- rhombohedral diantimony tritelluride [R-3m, no. 166]: r2SCAN+D3(BJ) lattice constant a 4.280 Å, lattice constant c 30.95 Å, density 6.355 g/cm³, mean distance to the nearest neighbour 3.030 Å, mean spacing of the layers 10.32 Å; vs observed: a = 4.271, c = 30.476 Å (tetradymite-type), density = 6.44 g/cm³ (tetradymite)
- AlYScN3 [Cc, no. 9]: DFT (PBEsol) (remark: doubtful) hole mass (harmonic mean over directions) 1.408 m_e
- As3SbSe3Te3, ultrathin sheet: revPBE (remark: doubtful: it includes the strain energy of another functional's geometry) energy of formation -0.03 eV/atom
- GaIn4PAs4 [I-4m2, no. 119]: AM05 (remark: doubtful) shear modulus (Hill average) 29.25 GPa, Young's modulus (Hill average) 75.14 GPa, elastic constant C11 101.2 GPa, elastic constant C12 27.93 GPa, elastic constant C13 44.64 GPa, elastic constant C33 86.60 GPa